Simulation summary

crystal  symmetry  system  theory  remark  result
Y4CoPd  C2/c  (001) surface, 7.6 Å film  PBEsol  -  calculated energy gap 0.00 eV
AlGaCu2Te4  I-42m  -  r2SCAN  -  lattice parameter a 6.040 Å; cell parameter along the c axis 12.01 Å
SnCa2O4(100) surface  Pbam  film thickness 8.6 Å  optB88-vdW  -  ionization potential 5.56 eV
SnSc2MgO6(10-10) surface  P-3m1  film thickness 8.7 Å  r2SCAN+D3(BJ)-ATM  -  surface energy γ 1.01 J m-2
Ga3B2P3Sb2(11-20) surface  R3m  film thickness 3.8 Å  HSE06  -  ionization potential 5.58 eV
CuO  P4_2/mmc  bromine incorporated on the oxygen sublattice, site fraction 1/16  r2SCAN+D3(BJ)  doubtful: a missing or small moment may come from starting with too little spin, or none  ΔE_sub 2.72 eV
Tl2ZnSnSe4  I-42m  (100) surface, 4.0 Å film  HSE06  -  average nearest-neighbour interatomic distance 2.735 Å; slab thickness d between the centres of the outermost atoms 2.507 Å; shortest interatomic distance d_min 2.531 Å
FeSi2  -  (110)-oriented slab, about 8 Å thick, with manganese in place of the outermost iron  PBEsol+DMFT  -  largest lasting magnetic moment of any d shell in the paramagnetic regime 2.312 μB; largest instantaneous d-shell magnetic moment 2.787 μB
K5AuBi2  R-3m  neutral K vacancy (next to 6 Bi and 8 K), 32-atom cell  B1WC  -  max. atomic spin moment ms 0.061 μB
Sn3NiPt2La3  -  (10-10)-oriented slab, roughly 13 angstroms thick, using the ordered phase's crystallographic axes, outermost lanthanum atoms replaced by yttrium  PBEsol  -  average nearest-neighbour interatomic distance 2.823 Å; geometric thickness (center to center of the outermost atoms) 11.23 Å; shortest interatomic distance between a substituted site and the remainder of the film 2.850 Å
RhRb3H6(110) surface  Fm-3m  film thickness 6.1 Å  HSE06  -  conduction band minimum below the vacuum level 1.12 eV
Ta4Ga2N  Pbam  (100) surface, 7.2 Å film  r2SCAN  -  average nearest-neighbour interatomic distance 2.254 Å; slab thickness d between the centres of the outermost atoms 5.552 Å; shortest interatomic distance d_min 2.060 Å
Al3Pt4Sc(11-20) surface  R-3m  film thickness 10.7 Å  r2SCAN  -  average nearest-neighbour interatomic distance 2.559 Å; slab thickness d between the centres of the outermost atoms 8.588 Å; shortest interatomic distance d_min 2.504 Å
Pd6Zn2B  Fm-3m  (111) surface, 18.3 Å film  BEEF-vdW  -  density of states N(E) averaged over approximately EF ± 0.2 eV 0.262 states/eV per atom
Sn3ZrSe8  P2/m  -  HSE06+D3  -  calculated smallest direct gap 1.286 eV
Sn2HfBa3O9  P-3m1  -  PBEsol  -  compression modulus 158 GPa
NiRhSrSb2(100) surface  P4/nmm  film thickness 4.5 Å  HSE06  doubtful: it includes the strain energy of another functional's geometry  surface energy γ 0.78 J m-2
AlB2  P6/mmm  zinc incorporated on the aluminum sublattice, site fraction 1/8  PET-MAD-S 1.6 (machine-learned potential)  -  ΔE_sub 0.82 eV
Zr2C  P-3m1  -  HSE06  -  density of states N(E) averaged over approximately EF ± 0.4 eV 0.513 states/eV per atom
Nb5S2  I4/mmm  -  PBEsol  -  ΔEf -0.63 eV per atom
gamma-MoCuO4  -  -  SOGGA11-X  doubtful  calculated width of the largest electronic gap close to EF 5.641 eV; calculated HOMO-LUMO gap 5.641 eV; max. atomic spin moment ms 0.810 μB
Al6AuPd5  P2/m  -  PBEsol  -  compression modulus 166 GPa
Cu6NiPt5(001) surface  Immm  film thickness 5.7 Å  HSE06  -  calculated energy gap 0.00 eV
Sn2In2Ag5(010) surface  P-1  film thickness 10.1 Å  PBEsol  doubtful  density of states N(E) averaged over approximately EF ± 0.2 eV 0.273 states/eV per atom
Pt2RhY  P4/mmm  -  r2SCAN  -  lattice parameter a 4.037 Å; cell parameter along the c axis 4.131 Å
AlPSSe3  P1  neutral Se-on-S antisite, 36-atom cell, from the pure elements  LDA  doubtful: it includes the strain energy of another functional's geometry  E_form 0.45 eV
Ni6FeGe  P4/mmm  platinum incorporated on the iron sublattice, site fraction 1/4  r2SCAN  -  lattice parameter a 3.550 Å; cell parameter along the c axis 7.053 Å; average bond length at the dopant site (12 nearest neighbors) 2.539 Å; lattice volume change on a per-atom basis 1.214 %
Cr3KS5  C2/m  cadmium incorporated on the chromium sublattice (site 1 of 4), site fraction 1/12  SCAN+rVV10  not the ground state  calculated width of the largest electronic gap close to EF 0.887 eV; calculated HOMO-LUMO gap 0.000 eV
TlLaSeTe(11-20) surface  R3m  film thickness 6.7 Å  MVS  -  conduction band minimum below the vacuum level 3.06 eV
CoMn4Ti5(110) surface  P4/mmm  film thickness 8.3 Å  PBEsol  -  surface energy γ 2.70 J m-2
marcasite-type RuN2(100) surface  -  film thickness 10.2 Å  HSE06  doubtful  WF 4.41 eV
CuPdSr2As2(11-20) surface  P-6m2  film thickness 6.3 Å  r2SCAN  -  WF 3.66 eV